Computed values

Crystal  Symmetry  System  Functional  Result
AuSr2Ge  Amm2, orthorhombic  keeping the Sr2IrGe lattice  r²SCAN  average nearest-neighbour interatomic distance 2.876 Å; Au-site bond length averaged over the 2 nearest neighbours 2.571 Å
Mg2Ag6B  Fm-3m  on the lattice of Mg2Pt6B  r²SCAN  average nearest-neighbour interatomic distance 2.267 Å; avg. 1NN shell distance (Ag site) 2.098 Å
SrInP  P3m1  on the lattice of SrInAs  r²SCAN  average nearest-neighbour interatomic distance 2.877 Å; P-site bond length averaged over the 6 nearest neighbours 2.919 Å
AuAg2MnS4  I-42m, tetragonal  (001) plane strained biaxially by +1%, remaining dimensions unchanged  r²SCAN  average nearest-neighbour interatomic distance 2.325 Å; minimum distance from Mn to its nearest neighbors 2.215 Å; maximum first-shell Mn–neighbour separation r_max 2.215 Å
Al4PAs2Sb  I-4, tetragonal  keeping the Ga4PAs2Sb lattice  r²SCAN  average nearest-neighbour interatomic distance 2.441 Å; Al-site bond length averaged over the 4 nearest neighbours 2.483 Å
Pt3SnGe2  P6/mmm, hexagonal  keeping the SnCo3Ge2 lattice  r²SCAN  average nearest-neighbour interatomic distance 2.426 Å; Pt-site bond length averaged over the 10 nearest neighbours 2.496 Å
SnPt  P63/mmc, hexagonal  keeping the TiSn lattice  r²SCAN  average nearest-neighbour interatomic distance 2.813 Å; Pt-site bond length averaged over the 6 nearest neighbours 2.813 Å
HgMgAg2F6  R3, rhombohedral  keeping the Na2MgHgF6 lattice  r²SCAN  average nearest-neighbour interatomic distance 2.038 Å; Ag-site bond length averaged over the 6 nearest neighbours 2.509 Å
Cd4HgSSe4  R3m, rhombohedral  keeping the HgZn4SSe4 lattice  HSE06  average nearest-neighbour interatomic distance 2.474 Å; Cd-site bond length averaged over the 4 nearest neighbours 2.481 Å
YLi3As2  P-3m1, trigonal  keeping the Li3YP2 lattice  r²SCAN  average nearest-neighbour interatomic distance 2.549 Å; As-site bond length averaged over the 10 nearest neighbours 2.727 Å
InAl3Ga3P4Sb3  Cm  +3% biaxial strain in the (001) plane, other dimensions held  HSE06  average nearest-neighbour interatomic distance 2.487 Å; minimum distance from Ga to its nearest neighbors 2.426 Å; maximum first-shell Ga–neighbour separation r_max 2.729 Å
CuAuZn2  P4/mmm, tetragonal  keeping the Pt2AuCu lattice  r²SCAN  average nearest-neighbour interatomic distance 2.662 Å; Zn-site bond length averaged over the 12 nearest neighbours 2.764 Å
WAl  P-1  on the lattice of WPt  r²SCAN  average nearest-neighbour interatomic distance 2.674 Å; Al-site bond length averaged over the 12 nearest neighbours 2.812 Å
ZnLi3  I4/mmm  on the lattice of ZnAl3  PBEsol  average nearest-neighbour interatomic distance 2.799 Å; Li-site bond length averaged over the 12 nearest neighbours 2.817 Å
Li2LaAlO4  I-42m  +2.4% biaxial strain in the (110) plane, other dimensions held  r²SCAN  average nearest-neighbour interatomic distance 1.925 Å; minimum distance from La to its nearest neighbors 2.438 Å; maximum first-shell La–neighbour separation r_max 2.864 Å
K3LuTa2O8  P-3m1  on the lattice of K3LuV2O8  r²SCAN  average nearest-neighbour interatomic distance 2.022 Å; Ta-site bond length averaged over the 4 nearest neighbours 1.843 Å
Ag2SrS2  I41/amd, tetragonal  under uniaxial strain of +2% in the [110] direction, other dimensions fixed  HSE06  average nearest-neighbour interatomic distance 2.509 Å; minimum distance from S to its nearest neighbors 2.388 Å; maximum first-shell S–neighbour separation r_max 2.388 Å
TlGaSSe  C2/m  +3% uniaxial strain along [100], other dimensions held  r²SCAN+rVV10  average nearest-neighbour interatomic distance 2.547 Å; minimum distance from Se to its nearest neighbors 2.676 Å; maximum first-shell Se–neighbour separation r_max 2.830 Å
Cu3Au3Ti2ZrHf3  Cmm2, orthorhombic  under uniaxial strain of +2.4% in the [001] direction, other dimensions fixed  r²SCAN  average nearest-neighbour interatomic distance 2.755 Å; minimum distance from Hf to its nearest neighbors 2.765 Å; maximum first-shell Hf–neighbour separation r_max 3.453 Å
Ga2NiCa  Cmcm, orthorhombic  keeping the CaZnGa2 lattice  r²SCAN  average nearest-neighbour interatomic distance 2.538 Å; Ni-site bond length averaged over the 9 nearest neighbours 2.740 Å
Al5AsSb4  R3m  +0.75% shear strain between [0001] and [11-20]  HSE06  average nearest-neighbour interatomic distance 2.603 Å; minimum distance from As to its nearest neighbors 2.471 Å; maximum first-shell As–neighbour separation r_max 2.582 Å
RhLiRbCsBr6  P3m1, trigonal  (11-20) plane strained biaxially by +3%, remaining dimensions unchanged  r²SCAN  average nearest-neighbour interatomic distance 2.765 Å; minimum distance from Li to its nearest neighbors 2.719 Å; maximum first-shell Li–neighbour separation r_max 2.762 Å
CoCs2S2F  P-3m1, trigonal  under uniaxial strain of +2.25% in the [0001] direction, other dimensions fixed  r²SCAN  average nearest-neighbour interatomic distance 2.657 Å; minimum distance from F to its nearest neighbors 2.930 Å; maximum first-shell F–neighbour separation r_max 2.930 Å
TiHf3CN3  Pm-3m, cubic  keeping the Hf3ZrCN3 lattice  r²SCAN  average nearest-neighbour interatomic distance 2.285 Å; Ti-site bond length averaged over the 6 nearest neighbours 2.285 Å